{"formula": "rhombohedral NbSeS", "sg": "R3m", "xc": "r2SCAN+rVV10 shifted to the HSE06 gap", "long-wavelength index of refraction": 4.43, "electronic contribution to the dielectric constant": 19.6, "589 nm refractive index": 3.00, "long-wavelength refractive-index anisotropy": 1.836, "birefringence Δn at 589 nm": 0.501, "photon energy at which the direct absorption coefficient reaches 1 μm⁻¹ [eV]": 0.70}
{"formula": "rhombohedral AgVCl6", "sg": "R-3", "xc": "r2SCAN shifted to the HSE06 gap", "long-wavelength index of refraction": 3.10, "electronic contribution to the dielectric constant": 9.63, "589 nm refractive index": 2.09, "long-wavelength refractive-index anisotropy": 0.164, "birefringence Δn at 589 nm": 0.511, "photon energy at which the direct absorption coefficient reaches 1 μm⁻¹ [eV]": 1.29}
{"formula": "LiTlSrF6", "sg": "P312", "xc": "r2SCAN shifted to the HSE06 gap", "long-wavelength index of refraction": 1.50, "electronic contribution to the dielectric constant": 2.24, "589 nm refractive index": 1.51, "long-wavelength refractive-index anisotropy": 0.019, "birefringence Δn at 589 nm": 0.020, "reciprocal dispersive power": 56}
{"formula": "monoclinic Cs3ScS3", "sg": "C2/m", "xc": "r2SCAN+rVV10 shifted to the HSE06 gap", "long-wavelength index of refraction": 1.90, "electronic contribution to the dielectric constant": 3.61, "589 nm refractive index": 1.97, "long-wavelength refractive-index anisotropy": 0.074, "birefringence Δn at 589 nm": 0.089, "reciprocal dispersive power": 18}